Calculated properties

r²SCAN+rVV10 with HSE06 band edges run on monoclinic Rb₃Cs₂Br₅ (C2/m, monoclinic), holmium-for-rubidium substitution (HoRb), Wyckoff 2a (0, 0, 0), at the chemical potential limit that most favors the defect (remark: further charges may be stable) finished: midgap formation energy = -1.76 eV
r²SCAN+rVV10 with HSE06 band edges run on Ba3P2Se8 (P21/c), Y on Ba's site, site 4e at 0.08 0.01 0.15, in the growth that favours it most (remark: further charges may be stable) finished: midgap formation energy = 1.47 eV
r²SCAN run on monoclinic Bi₂BaF₈(1 1 0) surface (C2/m, monoclinic), F termination above BiF, from the bulk band edges finished: electron affinity χ = 2.16 eV
r²SCAN with HSE06 band edges run on titanite-type AlCaSiO₄F, missing fluorine atom (VF) finished: unpaired-spin count for q = +1 = 0.00, unpaired-spin count for q = 0 = 1, unpaired-spin count for q = -1 = 0.00